Calculated properties

PBEsol gives tetragonal SrMnPdAs2 (I-4m2, tetragonal) an elastic constant C13 of 56.76 GPa, an elastic constant C33 of 61.56 GPa, an elastic constant C44 of 35.35 GPa, a largest spin moment on one atom of 3.308 μB, a Poisson's ratio (Hill average) of 0.311 and a longitudinal speed of sound in a polycrystal of 3.908 km/s.

PBEsol predicts that tetragonal AcOCl (P4/nmm, tetragonal) has a formation energy of -3.26 eV/atom.